Computed values

- Hf3Sn [Pm-3n], on the lattice of Nb3Sn: MS2 density of electronic states g(E) within roughly 0.2 eV on either side of the Fermi level 1.053 states/eV per atom
- Li2Pb [Cmcm, no. 63]: optB88-vdW density of electronic states g(E) within roughly 0.2 eV on either side of the Fermi level 0.260 states/eV per atom
- GeSi3 [Cc], +3% uniaxial strain along [100], other dimensions held: PBEsol density of electronic states g(E) within roughly 0.2 eV on either side of the Fermi level 0.148 states/eV per atom, strain energy 7.910 meV/atom, uniaxial stress (tension positive) 4.481 GPa
- Al4PtRh3 [Pmmm, no. 47]: r²SCAN density of electronic states g(E) within roughly 0.2 eV on either side of the Fermi level 0.259 states/eV per atom
- Pt2Zr [Immm, no. 71], same cell size and shape as NbPt2: HSEsol density of electronic states g(E) within roughly 0.2 eV on either side of the Fermi level 0.389 states/eV per atom, average Fermi velocity 7.434 10⁵ m/s
- Cu4IrPd3 [P4/mmm, no. 123], same cell size and shape as IrPd3Zn4: BLYP density of electronic states g(E) within roughly 0.2 eV on either side of the Fermi level 1.181 states/eV per atom
- Sc3In2Al [P4/mmm]: HSEsol density of electronic states g(E) within roughly 0.2 eV on either side of the Fermi level 0.526 states/eV per atom
- MgAgZn [Imma]: LDA density of electronic states g(E) within roughly 0.2 eV on either side of the Fermi level 0.251 states/eV per atom
- AlHfPdPt [F-43m, no. 216]: LDA density of electronic states g(E) within roughly 0.2 eV on either side of the Fermi level 0.552 states/eV per atom, average Fermi velocity 5.022 10⁵ m/s
- CaCu3Si [I4mm, no. 107], same cell size and shape as CaPt3Si: PBEsol density of electronic states g(E) within roughly 0.2 eV on either side of the Fermi level 0.510 states/eV per atom, ħω_p (directional average) 5.574 eV, Drude ħω_p (ab-plane component) 5.439 eV, unscreened plasma frequency along c 5.834 eV, ρ_0λ averaged over transport directions 10.53 10⁻¹⁶ Ω m², product of resistivity and electron mean free path in the ab plane 10.61 10⁻¹⁶ Ω m²
- NbPtSi2 [P4/nmm, no. 129], same cell size and shape as NbNiSi2: HSE12s density of electronic states g(E) within roughly 0.2 eV on either side of the Fermi level 0.375 states/eV per atom
- 1T-PtTe2: r2SCAN-L density of electronic states g(E) within roughly 0.2 eV on either side of the Fermi level 0.396 states/eV per atom, average Fermi velocity 4.746 10⁵ m/s
- CNRu2Ti2 [Pm, no. 6]: WC density of electronic states g(E) within roughly 0.2 eV on either side of the Fermi level 0.679 states/eV per atom
- C15 Co2La [Fd-3m, no. 227]: HSE06 density of electronic states g(E) within roughly 0.2 eV on either side of the Fermi level 0.829 states/eV per atom, spin polarisation near the Fermi level -62.78 %, maximum site-projected spin moment 1.568 Bohr magnetons
- Be2PbS3 [P-3m1]: HSE06 density of electronic states g(E) within roughly 0.2 eV on either side of the Fermi level 0.041 states/eV per atom
- SrAuGe [P-6m2]: M06-SX density of electronic states g(E) within roughly 0.2 eV on either side of the Fermi level 0.279 states/eV per atom, average Fermi velocity 9.516 10⁵ m/s
- CHfSiV [Pmn21, no. 31]: PBEsol density of electronic states g(E) within roughly 0.2 eV on either side of the Fermi level 0.613 states/eV per atom, Voigt–Reuss–Hill shear modulus 75.83 GPa, polycrystalline Young's modulus (Hill) 193.8 GPa, ν (Hill average) 0.278, speed of sound (longitudinal, polycrystalline) 5.405 km s⁻¹, speed of sound (shear waves, polycrystal) 2.997 km s⁻¹
- ScPtRh2 [P4/mmm], at 10 GPa: mBEEF density of electronic states g(E) within roughly 0.2 eV on either side of the Fermi level 0.713 states/eV per atom, average Fermi velocity 5.032 10⁵ m/s
- W2ReS5Te [Cm]: MS1 density of electronic states g(E) within roughly 0.2 eV on either side of the Fermi level 0.500 states/eV per atom
- CHfNV [Pmn21, no. 31]: LDA density of electronic states g(E) within roughly 0.2 eV on either side of the Fermi level 0.354 states/eV per atom
- Nb3Rh [Fm-3m, no. 225]: BEEF-vdW density of electronic states g(E) within roughly 0.2 eV on either side of the Fermi level 0.695 states/eV per atom, average Fermi velocity 3.616 10⁵ m/s
- NbSn2Te2 [I4/mmm, no. 139]: vdW-DF2 density of electronic states g(E) within roughly 0.2 eV on either side of the Fermi level 0.792 states/eV per atom
- BePbSn2Te4 [P2/m]: HSE06 density of electronic states g(E) within roughly 0.2 eV on either side of the Fermi level 0.075 states/eV per atom
- SrPt2Hg3 [P6/mmm]: HSE06 density of electronic states g(E) within roughly 0.2 eV on either side of the Fermi level 0.355 states/eV per atom
- S2SeTeZr2 [P3m1, no. 156]: rVV10 density of electronic states g(E) within roughly 0.2 eV on either side of the Fermi level 0.280 states/eV per atom, Voigt–Reuss–Hill shear modulus 20.29 GPa, polycrystalline Young's modulus (Hill) 50.70 GPa, single-crystal elastic constant C11 95.20 GPa, single-crystal elastic constant C12 19.96 GPa, single-crystal elastic constant C13 13.08 GPa
- AgIn [P-1]: HSE06 density of electronic states g(E) within roughly 0.2 eV on either side of the Fermi level 0.217 states/eV per atom
- TaNbW2C3 [R3m]: r²SCAN density of electronic states g(E) within roughly 0.2 eV on either side of the Fermi level 0.424 states/eV per atom
- NbCu5 [F-43m]: SCAN+rVV10 density of electronic states g(E) within roughly 0.2 eV on either side of the Fermi level 0.443 states/eV per atom
- BCLa4Ni2Zn2 [I4/mmm, no. 139]: AM05 density of electronic states g(E) within roughly 0.2 eV on either side of the Fermi level 0.754 states/eV per atom
- Hf2OTi2 [P-3m1, no. 164]: HSEsol density of electronic states g(E) within roughly 0.2 eV on either side of the Fermi level 0.577 states/eV per atom
- Ni2Sc3Zn [P4/mmm, no. 123]: LDA (remark: doubtful) density of electronic states g(E) within roughly 0.2 eV on either side of the Fermi level 0.690 states/eV per atom
- Al5NiRh4 [P4/m, no. 83]: mBEEF density of electronic states g(E) within roughly 0.2 eV on either side of the Fermi level 0.376 states/eV per atom